Simulation summary

Within LDA, the As_P defect in Zr₅P₂S₄ (R3̄m) (1 in every 6 substituted) (remark: doubtful: it includes the strain energy of another functional's geometry) is found to have a substitution energy of 0.84 eV.